We ran PBEsol+DMFT at 600 K on BeCrCl4 (P4_2/mcm) (double counting: following, kelvin: 600) and found that its smaller of the magnetic-ion shares of the valence and conduction band edge states in DMFT, taken as 0 when no gap exists or a wide band sets it is 73 % and its average long-lived magnetic moment of the Cr atoms from DMFT is 4.0 μ_B.

When K2NiAs2 (Cmcm) (double counting: fixed, kelvin: 600) is calculated with PBEsol+DMFT at 600 K with a fixed double counting, the smaller of the magnetic-ion shares of the valence and conduction band edge states in DMFT, taken as 0 when no gap exists or a wide band sets it is 0.0 %.

We ran PBEsol+DMFT at 600 K with a fixed double counting on Mn3Co3B2 (Amm2) (double counting: fixed, kelvin: 600) and found that its smaller of the magnetic-ion shares of the valence and conduction band edge states in DMFT, taken as 0 when no gap exists or a wide band sets it is 0.0 %.

When Lu2Co11Ni6 (R-3m) (double counting: fixed, kelvin: 600) is calculated with PBEsol+DMFT at 600 K with a fixed double counting, the smaller of the magnetic-ion shares of the valence and conduction band edge states in DMFT, taken as 0 when no gap exists or a wide band sets it is 0.0 % and the average long-lived magnetic moment of the Co atoms from DMFT is 0.8 μ_B.